GGA-PBEsol gives monoclinic La4S2TeSeH4 (#12) (ε_biax = +1.5% in the (010) plane) a strain-induced change in total energy of 4.055 meV per atom and a mean biaxial stress (tension positive) of 2.247 GPa.
GGA-PBEsol gives orthorhombic Cd4STe3 (#25) a computed lowest direct bandgap of 0.444 eV.